When tetragonal La8Si5Sb (space group #82) is calculated with r²SCAN, the mean interband ε2 from 800 to 2500 nm is 22.
We ran r2SCAN+rVV10 on LiPtCl4 (space group C2/c) and found that its volume is 21 Å³ per atom.
We ran r2SCAN+U on K2MnW3O12 (space group R-3m) and found that its energy above hull is 32 meV/atom and its density is 5.62 g/cm³.
When monoclinic C6H6N2O2 (space group #14) is calculated with r2SCAN + SOC, the valence spin splitting is 0.00 meV, the valence spin splitting coefficient α is 0.00 eV Å, the conduction spin splitting is 0.00 meV and the conduction spin splitting coefficient α is 0.00 eV Å.
We ran r²SCAN on SrMg2TcN4 (space group Pmn21) and found that its distance to the next valence band of its spin is 0.00 eV.
When fayalite (Fe2SiO4) is calculated with r2SCAN+U shifted to the HSE06 gap, the onset of direct absorption at 1 per μm is 3.78 eV, the theoretical onset above band gap is 0.66 eV, the onset of direct absorption at 10 per μm is 5.43 eV, the direct absorption at 589 nm is 0.00 per μm and the efficiency of an ideal solar cell 0.5 μm thick by direct absorption is 0.4 %.
When monoclinic Nd2Ni5B4 (space group #12) is calculated with r²SCAN, the elastic constant (C46) is -13.1 GPa.
We ran r2SCAN+rVV10 shifted to the HSE06 gap on monoclinic Na3Mn2Se4 (space group #15) and found that its refractive index at 589 nm (at 17° from a) is 2.09, its refractive index at 589 nm (along b) is 2.41 and its refractive index at 589 nm (at 14° from c) is 2.79.
We ran r²SCAN on V2FeSi2 (space group C2/m) and found that its volume is 13 Å³ per atom.
When tetragonal HfCrAl6 (space group #123) is calculated with r²SCAN, the colour CIELAB (L*) is 80, the colour CIELAB (a*) is -1, the colour CIELAB (b*) is 2 and the colour CIELAB (C*) is 2.
When monoclinic Tl4Br3F2 (space group #12) is calculated with r2SCAN+rVV10, the mean interband ε2 from 800 to 2500 nm is 5.2.
We ran r²SCAN on triclinic K4InO3 (space group #2) and found that its electron mass (at 24° from [1−11]) is 0.60 m_e, its electron mass (at 22° from b) is 0.71 m_e and its electron mass (at 16° from [11−1]) is 1.2 m_e.